crystal; symmetry; case; method; remark; engineering strain at the peak of the tensile stress–strain curve [%]
cadmium selenide (CdSe); P63mc, no. 186; wurtzite structure, in tension along [10-10], other stresses relaxed; PBEsol; not checked against measurements; 20
indium arsenide (InAs); F-43m, no. 216; in tension along [221], other stresses relaxed; RPBE; not checked against measurements; 17.5
RhSi; P213; B20 structure, in tension along [110], other stresses relaxed; PBEsol; not checked against measurements; 11.2
CoSi; P213; B20 structure, in tension along [111], other stresses relaxed; r2SCAN; not checked against measurements; 25
copper dialuminide (CuAl2); I4/mcm, no. 140; C16 structure, in tension along [100], other stresses relaxed; r2SCAN; not checked against measurements; 11.2
gallium antimonide (GaSb); F-43m, no. 216; in tension along [110], other stresses relaxed; PBEsol; not checked against measurements; 18.8
CdS; F-43m; in tension along [110], other stresses relaxed; RPBE; not checked against measurements; 27.5
LiF; Fm-3m; in tension along [110], other stresses relaxed; PBEsol; "not checked against measurements; in r2SCAN an instability sets in before the peak"; 27.5